DFT results

In2Ca6NSe in Fm-3m, No. 225 was studied in r2SCAN+rVV10, where its avg. Bader vol. (Ca) equals 16.1 Å³, its avg. Bader vol. (In) equals 63.0 Å³, its avg. Bader vol. (N) equals 20.2 Å³ and its avg. Bader vol. (Se) equals 35.7 Å³.
Within r2SCAN+U, Co2LiO4 in P2/m, No. 10 is found to have an avg. Bader vol. (Li) of 3.0 Å³, an avg. Bader vol. (Co) of 6.9 Å³ and an avg. Bader vol. (O) of 12.0 Å³.
Zn2PbBr6 in C2/c, No. 15 was studied in r2SCAN+rVV10, where its avg. Bader vol. (Pb) equals 25.6 Å³, its avg. Bader vol. (Zn) equals 13.9 Å³ and its avg. Bader vol. (Br) equals 37.8 Å³.
Mn2CaRbI8 in P-3, No. 147 was studied in r2SCAN+U+rVV10, where its avg. Bader vol. (Rb) equals 35.0 Å³, its avg. Bader vol. (Ca) equals 14.4 Å³, its avg. Bader vol. (Mn) equals 16.1 Å³ and its avg. Bader vol. (I) equals 51.5 Å³.
Within r2SCAN+U, FeBiEu2O7 in Imma, No. 74 is found to have an avg. Bader vol. (Eu) of 15.3 Å³, an avg. Bader vol. (Bi) of 12.7 Å³, an avg. Bader vol. (Fe) of 7.7 Å³ and an avg. Bader vol. (O) of 13.5 Å³.
Within r2SCAN+U+rVV10, MnCuTl2Br5 in Cmc21, No. 36 is found to have an avg. Bader vol. (Tl) of 29.9 Å³, an avg. Bader vol. (Cu) of 15.5 Å³, an avg. Bader vol. (Mn) of 12.6 Å³ and an avg. Bader vol. (Br) of 33.5 Å³.
Within r2SCAN, GaCoU in P-62m, No. 189 is found to have an avg. Bader vol. (U) of 20.1 Å³, an avg. Bader vol. (Co) of 14.7 Å³ and an avg. Bader vol. (Ga) of 15.2 Å³.
Within r2SCAN, Ru2MnNb in Fm-3m, No. 225 is found to have an avg. Bader vol. (Nb) of 12.7 Å³, an avg. Bader vol. (Mn) of 10.8 Å³ and an avg. Bader vol. (Ru) of 17.9 Å³.
BeK4As2 in R-3m, No. 166 was studied in r2SCAN+rVV10, where its avg. Bader vol. (K) equals 25.5 Å³, its avg. Bader vol. (Be) equals 5.0 Å³ and its avg. Bader vol. (As) equals 61.1 Å³.
Within r2SCAN, Hf3ScN4 in Pm-3m, No. 221 is found to have an avg. Bader vol. (Sc) of 8.7 Å³, an avg. Bader vol. (Hf) of 11.1 Å³ and an avg. Bader vol. (N) of 12.5 Å³.
Within r2SCAN, PtZr6O in P-1, No. 2 is found to have an avg. Bader vol. (Zr) of 19.0 Å³, an avg. Bader vol. (Pt) of 30.7 Å³ and an avg. Bader vol. (O) of 10.3 Å³.
AlFe5Mn2 in I4/mmm, No. 139 was studied in r2SCAN, where its avg. Bader vol. (Mn) equals 12.4 Å³, its avg. Bader vol. (Fe) equals 13.4 Å³ and its avg. Bader vol. (Al) equals 7.7 Å³.
Hf5ScN6 in C2/m, No. 12 was studied in r2SCAN, where its avg. Bader vol. (Sc) equals 8.8 Å³, its avg. Bader vol. (Hf) equals 11.1 Å³ and its avg. Bader vol. (N) equals 12.4 Å³.
Within r2SCAN, Bi2YBa3O9 in P-3m1, No. 164 is found to have an avg. Bader vol. (Ba) of 24.2 Å³, an avg. Bader vol. (Y) of 11.8 Å³, an avg. Bader vol. (Bi) of 13.0 Å³ and an avg. Bader vol. (O) of 14.8 Å³.
Within r2SCAN, Zr3LiK3S8 in R-3m, No. 166 is found to have an avg. Bader vol. (K) of 21.2 Å³, an avg. Bader vol. (Li) of 3.7 Å³, an avg. Bader vol. (Zr) of 12.6 Å³ and an avg. Bader vol. (S) of 31.9 Å³.
Within r2SCAN, OsGdB4 in Pbam, No. 55 is found to have an avg. Bader vol. (Gd) of 14.0 Å³, an avg. Bader vol. (Os) of 15.3 Å³ and an avg. Bader vol. (B) of 8.2 Å³.